Calculated properties

When the (110) WMo2Co2 surface [No. 107] (10.9 Å thick) is calculated with r²SCAN, the electron work function is 5.0 eV. We ran HISS on the (110) Hf2NbGa surface [No. 123] (12.1 Å thick) and found that its electron work function is 4.6 eV. We ran PBEsol on the (101) LaRhGeO surface [No. 129] (11.1 Å thick) and found that its electron work function is 2.7 eV. When the (100) BaAu2InSn surface [No. 119] (9.3 Å thick) is calculated with TM, the electron work function is 3.8 eV.